Os2Al3 [I4/mmm], free-standing 1.34 nm diameter [100] nanowire, 32 atoms per repeat, as Al19Os13
functional: r²SCAN
remark: magnetic here, unlike the bulk, perhaps spuriously
average change in bond distances from the unrelaxed bulk cut to the optimized geometry: -1.0 %
max. NW cross-sectional width (nucleus to nucleus): 12.7 Å

reaction Ti(N(CH3)2)2Cl2* → Ti(N(CH3)2)Cl2* + N(CH3)2* on Al-terminated γ-TiAl(110) precovered with 6.6 H per nm², 1.37 nm² cell
functional: harmonic transition-state theory on rev-vdW-DF2
remark: this method missed its lab check on clean surfaces' barriers; counts from the reactant's rearranged layer; may be too fast, as any rise to the separated fragments isn't counted
common logarithm of the reaction probability per surface collision from the gas phase at 300 °C, layer blocking not included: 0.0

F on O's site in amorphous Ga-Zn oxide (Ga:Zn = 1:5), at an O site originally bonded to Ga at 1.87 Å, Zn at 2.02 Å, Zn at 2.03 Å, Zn at 2.12 Å
functional: DD-PBE0
remark: a learned potential made the glass; not checked against measurements; one site in one model; includes a lasting rearrangement of the glass
Fermi level, counted upwards from the conduction band minimum, at which the ion takes two electrons and parts into a neutral O vacancy and a distant ion (charge +1): 0.22 eV

cubic GaP, Si incorporated on the Ga sublattice neighboring a H interstitial defect (Si_Ga–H_i), charge +1, spin 1/2, about C3v symmetry, nucleus: Ga with 4 P at 2.35 to 2.36 Å, 5.68 Å from the atom with the most spin, mean of 3 alike
functional: PBEsol on HSE06 geometries
remark: this charge is never the stable one
spin density integrated over the atom's Voronoi cell: 0.008 electrons

initially bare Mo(100), then modified (added S: 2.5 per nm²), recoil ejection of Mo from the surface, kick along the outward normal to the Mo atom, which has 9 Mo-Mo and 1 Mo-S bonds to the surface and lies 0.98 Å below the highest atom, 0.79 nm² cell at 0 K, one trajectory after a recoil of 7.046 eV
functional: r²SCAN molecular dynamics
potential energy change at 162.98 fs: 5.93 eV
potential energy change at 209.69 fs: 6.20 eV
potential energy change at 260.65 fs: 6.26 eV

substitutional In at a top-layer Si site of the Si/Ti-terminated Ti5Si3(0001) surface, In relaxes off the site
functional: RPBE on rescaled rev-vdW-DF2 geometries
remark: the same calculation in rev-vdW-DF2 missed its lab check on pure metals; reference state: run without spin, though it may be magnetic
energy of the impurity at this site relative to the same kind of site 5.1 Å deep (negative means more stable here): -1.17 eV

alpha-Al2O3 [R-3c], Pt on Al's site, charge -3, Pt relaxed off the site, no free-carrier scattering, 1e20 defects/cm³
functional: r²SCAN + T-matrix and Boltzmann transport
remark: this method missed its lab check on dopants that give free carriers; the defect's scattering is probably a little low; may not be converged in the phonon mesh
in-plane (⊥ c) lattice thermal conductivity at 300 K: 19.7 W m⁻¹ K⁻¹
κL ∥ c at 300 K: 20.5 W m⁻¹ K⁻¹

Ti diffusion along the Σ9 (221)[1-10] symmetric tilt grain boundary in fcc Al
functional: RPBE
remark: the same calculation in r2SCAN missed its lab check
ΔE_seg (reference: most stable solute site in bulk Al, negative = segregation favored): 0.08 eV

TS of the ligand exchange NbBr5(g) + SiH(CH3)3(g) → NbHBr4(g) + SiBr(CH3)3(g), singlet path
functional: ωB97X-D3(BJ)
Si···Br separation in the nascent bond: 2.55 Å
Mayer bond order of the developing silicon–bromine bond: 0.56

CH3* on Co/Si-terminated CoSi(100) bearing 0.6 pre-adsorbed 1,4-diisopropyl-1,4-diazabutadiene (iPr-dad) molecules per nm², 1.56 nm² cell, iPr-dad: 1,4-diisopropyl-1,4-diazabutadiene
functional: r²SCAN+rVV10//rev-vdW-DF2
remark: the same calculation in rev-vdW-DF2 missed its lab check on clean surfaces; the energy of spin polarization is rev-vdW-DF2's; the slab's lower magnetic state isn't used
chemisorption or physisorption energy (negative if bound): -2.28 eV

a-SiOₓ (x = 1.5, Si44O66 model), reaction Si-O + H2 → Si-H + H-O of one molecule with one Si-O bond, mean over 3 typical bonds
functional: r²SCAN on r²SCAN+rVV10 geometries
remark: barely checked against measurements; the glass is a bond-switching model; probably about 0.2 eV too low, to judge by coupled cluster on molecules; at some sites the attacked bond doesn't fully break; at some sites a higher saddle may lie on the way
E(TS) − E(free molecule) − E(empty glass): 2.75 eV
E_act with respect to the molecule's most favorable state next to the bond: 2.63 eV

pristine GaN(10-10), ordered monolayer of the sulfonic acid C8H18O3S (R-SO3H → RSO3* + H*, R = octyl, H* on a surface anion), 3.04 molecules per nm², 1 per cell
functional: optB88-vdW on rev-vdW-DF2 geometries
remark: not checked against measurements
monolayer formation energy per molecule from the uncoated substrate and the vapor (negative values favorable): -4.79 eV